Calculated properties

When Nb2PtRh5 (space group P4/mmm) (far pair) is calculated with r²SCAN, the minimum distance between the two platinum atoms is 3.852 Å.
When Pd9PtAl4 (space group #1) (two dopants in close proximity) is calculated with r²SCAN, the minimum distance between the two platinum atoms is 2.745 Å.
We ran r²SCAN on La6Pd12PtZn4 (space group #38) (middle dopant–dopant configuration) and found that its minimum distance between the two platinum atoms is 5.412 Å.